Computed values

Q: What does GGA-PBEsol give for HfTi5N6 in C2/m?
A: The density of states within about 0.4 eV of the Fermi energy is 0.396 states/eV per atom.

In experiments on AlN (P63mc), the ionisation energy is 9.5 eV (air-exposed epitaxial film, unchanged after sputter and anneal, synchrotron ARUPS).
Q: What does GGA-PBE give for the (11-20) surface of wurtzite AlN in P63mc (7.8 Å film)?
A: The ionization energy is 5.6 eV.

Task: estimate the r2SCAN meta-GGA result for the V<sub>Hf</sub>[0] defect (next to 1 C and 1 N) in Al<sub>2</sub>CHf<sub>6</sub>N in C2/m, monoclinic (30-atom supercell).
Answer: density of states within about 0.4 eV of the Fermi energy 0.533 states/eV per atom

Task: estimate the r2SCAN meta-GGA result for HfNbW2C3(11-20) in R3m, #160 (7.9 Å thick film).
Answer: density of states within about 0.2 eV of the Fermi energy 0.479 states/eV per atom

In experiments on MgSnO3 (phase not stated), the optical gap is 3.38 eV (film, direct allowed, spray-deposited from 1:1 Mg:Sn solution, annealed at 500 C, Tauc plot).
Q: What does HSE06 hybrid DFT give for the (11-20) surface of ilmenite-type magnesium metastannate (film 7.9 angstroms in thickness)?
A: The calculated band gap is 2.9 eV.

Q: What does GGA-PBE give for the (11-20) surface of SnSi3C4 in P3m1 (8.0 Å film)?
A: The ionization energy is 4.8 eV.

Q: What does GGA-PBEsol give for the (110) surface of RuCoSi2 in P4/mmm (8.2 Å film)?
A: The vacuum work function is 4.8 eV.

Task: estimate the MACE-MPA-0 (machine-learned potential) result for the (11-20) surface of titanium aluminide in P-6m2, hexagonal (film 8.5 angstroms in thickness).
Answer: E<sub>surf</sub> 1.6 J/m^2

Task: estimate the rev-vdW-DF2 result for a neutral Cr-on-Ta antisite in CrTaS4 in P-6m2 (24-atom cell).
Answer: average outward relaxation of the first-neighbor shell around the defect -0.093 Å and largest host-atom relaxation distance 0.093 Å

Task: estimate the MACE-MPA-0 (machine-learned potential) result for a two-dimensional crystal of Pd<sub>2</sub>Pt<sub>2</sub>S<sub>4</sub>Se<sub>3</sub>Te.
Answer: ΔE<sub>mix</sub> vs. isostructural 2D PdPtSe<sub>2</sub>S<sub>2</sub> and 2D PdPtTe<sub>2</sub>S<sub>2</sub> -1.565 meV atom⁻¹

Q: What does GGA-PBEsol give for N substituting for C in Ti2CO in R-3m (1 in 7)?
A: The density of states within about 0.4 eV of the Fermi energy is 0.397 states/eV per atom.

Task: estimate the GGA-PBE result for the (010) surface of Al<sub>4</sub>AsGaP<sub>4</sub> in Cm, monoclinic (film 7.9 angstroms in thickness).
Answer: mean nearest-neighbor separation 2.360 Å, distance between the top and bottom atomic planes of the slab 6.554 Å and shortest interatomic contact 2.334 Å

Q: What does PBE+D3 give for a two-dimensional crystal of antimony telluride in R-3m, rhombohedral (1L nanosheet)?
A: The conduction band minimum below the vacuum level is 4.2 eV.

Measurements on bulk ZnS (cubic, F-43m) find a band gap of 3.68 eV (298 K).
Task: estimate the GLLB-SC result for the (110) surface of zincblende zinc sulfide in F-43m, cubic (film 17.0 angstroms in thickness).
Answer: calculated minimum direct band gap 4.008 eV

Task: estimate the GGA-PBEsol result for indium aluminum nitride (InAlN<sub>2</sub>) in R3m, rhombohedral.
Answer: lattice parameter a 3.301 Å and c 16.39 Å

Task: estimate the GGA-PBE result for Ge substituting for Si in Ir2ZnSi2 in P-3m1 (16.7% Ge).
Answer: lattice parameter a 4.081 Å, c 5.304 Å, average distance from the impurity site to the 4 nearest atoms 2.534 Å and volumetric strain based on volume per atom 0.419 %